First-principles data

atomic H adsorbed on α-cristobalite SiO2(101) with 4.9 Si-H per nm², adsorbate surface density 0.61 × 10¹⁸ m⁻²
functional: r²SCAN+rVV10
remark: at best metastable, as a reacted form is lower in r2SCAN+rVV10
deformation energy of the surface: 0.00 eV
interaction energy of the deformed adsorbate and surface: -0.08 eV
nonlocal dispersion term of the adsorption energy: -0.03 eV
zero-point energy change on adsorption: 0.03 eV
highest harmonic wavenumber of the adsorbate: 202 cm-1